Calculated properties

r2SCAN meta-GGA gives Ga2 Ge5 La5 (No. 12) an occupation n_4p per Ga atom of 2.1, a Ga 4p-band center vs. E_F (occupied states) of -3.11 eV, an occupation n_4s per Ge atom of 1.3, a Ge 4s-band center vs. E_F (occupied states) of -8.13 eV, an occupation n_4p per Ge atom of 2.8 and a Ge 4p-band center vs. E_F (occupied states) of -2.09 eV.